Task: estimate the RPBE//rev-vdW-DF2 result for the step CH3CH2OH* → CH3CHOH* + H* on TMM-precovered Ru(0001) (2.9 TMM/nm²) (1.02 nm² cell, tmm: trimethylenemethane) (remark: not checked against measurements).
Answer: reaction energy (each species adsorbed separately) 1.90 eV

Q: What does rev-vdW-DF2 give for the elementary step CHCHCHCHCHCH* → 2CHCHCH* on the Ir(100) surface (remark: not checked against measurements)?
A: The reaction energy (each species adsorbed separately) is -0.35 eV.

Task: estimate the rev-vdW-DF2 result for the reaction CH3I* → CH3* + I* on Ni/Si-terminated NiSi(010) (axes b < a < c) (remark: not checked against measurements).
Answer: reaction energy (each species adsorbed separately) -1.80 eV

Q: What does rev-vdW-DF2 on r2SCAN+rVV10 geometries give for the reaction Si-O + HBr → Si-Br + H-O of one molecule with one Si-O bond in amorphous organosilicate dielectric (SiCOH) averaging 0.33 methyl groups per silicon atom (simulated as Si30C10O55H30) (for cleavage of one 1.62 Å bond selected for a low transition-state energy, where the attacked Si has 4 O neighbors and the departing O has 2 Si neighbors, with an Si–O–Si angle of 122°) (remark: the same calculation in r2SCAN+rVV10 missed its lab check on reaction energies; the glass is a bond-switching model; the attacked bond doesn't fully break)?
A: The reaction energy (from the free gas and the empty glass, negative if favourable) is 0.37 eV.

Q: What does r2SCAN+rVV10 give for the reaction Si-F + H2S → Si-SH + HF of one molecule with one Si-F bond in fluorosilicate glass (SiOF) with 7 atomic percent fluorine (model composition Si36F8O68) (single site chosen for low TS energy, bond length: 1.58 Å, attacked Si coordination: 1 F + 3 O, leaving F coordination: 1 Si) (remark: this method missed its lab check on reaction energies; the glass is a bond-switching model)?
A: The reaction energy (from the free gas and the empty glass, with the by-product removed to the gas, negative if favourable) is 0.84 eV.

Q: What does HSE06-D3(BJ)//r2SCAN+rVV10 with a ωB97M-V cluster correction give for the etch step (*O)3SiF + HCl(g) → (*O)2SiClF + *OH (HCl breaking the Si-O back bond) on α-cristobalite SiO2(101) with 4.9 × 10¹⁴ NH2 cm⁻² (simulation cell of 1.63 nm²) (remark: not checked against measurements; the surface is metastable, as it has a lower form)?
A: The reaction energy (from the separated reactants to the product) is 0.69 eV.

Task: estimate the rev-vdW-DF2 result for the TiSi2(131) surface step SiH3CH3(ad) → SiH2CH3(ad) + H(ad) (Strukturbericht C54, Si/Ti-terminated, cell edges a < b < c) (remark: not checked against measurements).
Answer: reaction energy (each species adsorbed separately) -0.59 eV

Task: estimate the optB88-vdW//rev-vdW-DF2 result for the reaction Hf(MeCp)(CH3)* → Hf(MeCp)* + CH3* on Si-terminated HfSi(210) (axes b < c < a) (remark: this method puts whole depositions too far uphill).
Answer: reaction energy (each species adsorbed separately) 1.05 eV

Q: What does r2SCAN+rVV10//rev-vdW-DF2 give for the reaction Ir(C2H4)2(Cp)* + H* → Ir(C2H4)2* + CpH* on Si-terminated IrSi(011) (axes b < a < c) (remark: this method puts whole depositions too far uphill)?
A: The reaction energy (each species adsorbed separately) is -1.77 eV.

Q: What does r2SCAN+rVV10//rev-vdW-DF2 give for the Ru(C2H5)Cl3* fragmentation step giving RuCl3* + C2H5* on a RuAl(110) slab with an Al/Ru mixed termination (remark: this method puts whole depositions too far uphill; the slab's lower magnetic state isn't used)?
A: The reaction energy (each species adsorbed separately) is 0.28 eV.

Task: estimate the RPBE//rev-vdW-DF2 result for N2H4* dissociation to NH2NH* + H* at the (111) surface of platinum (remark: not checked against measurements).
Answer: reaction energy (each species adsorbed separately) 0.37 eV

Task: estimate the RPBE//rev-vdW-DF2 result for splitting of CH2OH* into co-products CH2* and OH* on the (100) face of rhodium (remark: not checked against measurements).
Answer: reaction energy (each species adsorbed separately) -0.37 eV

Task: estimate the r2SCAN+rVV10 result for the reaction Si-N + HBr → Si-Br + H-N of one molecule with one Si-N bond in amorphous SiOCN with 11% H (modelled as Si40O40N18C10H14) (mean over 3 typical bonds) (remark: this method missed its lab check on reaction energies; the glass is a bond-switching model; many such bonds gave no path; at some sites the attacked bond doesn't fully break).
Answer: reaction energy (from the free gas and the empty glass, negative if favourable) 0.77 eV

Q: What does HSE06-D3(BJ)//r2SCAN+rVV10 give for the etch step (*Si)2(*SiF)SiF → the surface without it + SiF2(g) (SiF2 leaving, with its neighbour's F; doped with As; As in place of a subsurface Si, two bonds from the site) on Si(100)-(2×1):F with one F per dimer atom (simulation cell of 1.18 nm²) (remark: r2SCAN+rVV10 missed its lab check on desorption; a state is metallic, and so sensitive to the k-mesh; for the first to leave a perfect terrace; for very heavy doping, and the dopant's effect is uncertain by about 0.1 eV; its electronic state is in doubt)?
A: The reaction energy (to the separated products) is 4.30 eV.

Q: What does rev-vdW-DF2//r2SCAN+rVV10 give for the reaction Pb (adatom) + Si (top layer) → Pb (top layer) + Si (adatom) (an adatom's exchange into the top layer) on clean, fully strained Si0.75Ge0.25(001)-2×1, lattice-matched in plane to Si (strain −1.0%) (A = 2.36 nm² per surface cell) (remark: not checked against measurements; one random arrangement of the alloy)?
A: The reaction energy is 0.36 eV.

Q: What does RPBE//r2SCAN+rVV10 give for the etch step *TaBr2 + *Br → TaBr3(g) (the Ta is an adatom, and takes Br from the terrace) on Ta(110) at a terrace loading of 3.3 Br/nm² (surface area of 1.23 nm² per cell) (remark: not checked against measurements; other bonds change too; the open-shell product is less sure)?
A: The reaction energy (to the separated products) is 3.84 eV, the desorption energy of the gaseous product is 2.97 eV and the desorption energy of the gaseous product (from its lowest adsorbed form found) is 3.31 eV.

Task: estimate the rev-vdW-DF2 result for CH3CHCHC(CH3)O* dissociating to CH3CCHC(CH3)O* + H* on Al/Cu-terminated η2-CuAl(001) (b < c < a) (remark: not checked against measurements).
Answer: reaction energy (each species adsorbed separately) 0.89 eV

Task: estimate the r2SCAN+rVV10//rev-vdW-DF2 result for the reaction Cu(cyclo[CCHCHCHCH])(P(CH3)3)* → Cu(P(CH3)3)* + cyclo[CCHCHCHCH]* on Al-terminated θ-CuAl2(001) (remark: this method puts whole depositions too far uphill).
Answer: reaction energy (each species adsorbed separately) -0.88 eV

Task: estimate the rev-vdW-DF2//r2SCAN+rVV10 result for the etch step F2(g) → F (on 1 C) + F (on 1 Si) (F2 breaking its F-F bond) on bare 4H-SiC(11-20) (1.07 nm² cell) (remark: not checked against measurements).
Answer: reaction energy (from the separated reactants to the product) -6.68 eV

Task: estimate the rev-vdW-DF2 result for the surface reaction MoCl5* + SiI3* → MoCl4* + SiClI3* on an Si-terminated (10-11) slab of hexagonal MoSi2 (remark: this method puts whole depositions too far uphill; the surface itself rearranges; an adsorbate has partly split).
Answer: reaction energy (each species adsorbed separately) 0.87 eV

Q: What does r2SCAN+rVV10 give for the reaction I* + H* → HI(g) (recombinative desorption) at an adatom and the nearest rest atom (Ge-I and Ge-H) on Si(111)-2×2 adatom surface, otherwise clean (A = 1.54 nm² per surface cell) (remark: not checked against measurements)?
A: The reaction energy (to the separated products) is 1.94 eV.

Q: What does PBE0-D3(BJ) on r2SCAN+rVV10 geometries give for the reaction Si-OH + H2S → Si-SH + H2O of one molecule with one Si-OH bond in a-SiO2 with OH:Si = 1:6 (Si36O75H6 cell) (arithmetic mean across 3 typical bonds) (remark: the same calculation in r2SCAN+rVV10 missed its lab check on reaction energies; the glass is a bond-switching model)?
A: The reaction energy (from the free gas and the empty glass, with the by-product removed to the gas, negative if favourable) is 0.57 eV.

Q: What does RPBE//r2SCAN+rVV10 give for the reaction CH3* + H* → CH4(g) (recombinative desorption) at the two atoms of one dimer (Ga-CH3 and As-H) on otherwise clean GaAs(001)-c(4×4)α (the dimer is the middle one of its block, 1.28 nm² cell) (remark: not checked against measurements; the surface rearranged as it relaxed)?
A: The reaction energy (to the separated products) is -0.68 eV, the reaction energy (to the adsorbed products, before desorption) is -0.60 eV and the desorption energy of the gaseous product is -0.08 eV.

Q: What does r2SCAN+rVV10//rev-vdW-DF2 give for the reaction Al(Me-amd)* → Al* + Me-amd* on Co(0001) (Me-amd: N,N'-dimethylacetamidinate) (remark: this method puts whole depositions too far uphill)?
A: The reaction energy (each species adsorbed separately) is 1.00 eV.